* Nb2CoSi2 (space group Immm): DFT (r2SCAN) mean atomic volume 14.0 Å3/atom